We ran DFT (r2SCAN) on 2H-SiC [P63mc] (-1% uniaxial strain along [0001]) and found that its lattice constant a is 3.077 Å, its lattice constant c is 4.997 Å, its density is 3.251 g/cm³, its mean distance to the nearest neighbour is 1.880 Å, its shortest distance from Si to its first shell of neighbours is 1.880 Å and its longest distance from Si to its first shell of neighbours is 1.883 Å. In the lab, unstrained SiC (2H wurtzite, P63mc) shows a density of 3.2 g/cm³ (single crystal, X-ray density, X-ray diffraction). In the lab, unstrained SiC (2H, P63mc) shows a = 3.076, c = 5.048 Å. When NbP [I4_1md, #109] ((110)-plane biaxial strain: +3%) is calculated with DFT (PBE), the energy relative to the unstrained cell is 34.45 meV/atom and the mean in-plane stress, positive in tension is 11.05 GPa. When TaWCN [R3m] (+3% uniaxial strain along [0001], other dimensions held) is calculated with DFT (PBEsol), the calculated band gap is 0.00 eV. We ran DFT (PBE) on Co8MoNb2Ti [P-4m2, #115] (ε_biax = +2% in the (100) plane, all other strains zero) and found that its mean distance to the nearest neighbour is 2.502 Å, its shortest distance from Nb to its first shell of neighbours is 2.743 Å and its longest distance from Nb to its first shell of neighbours is 2.990 Å.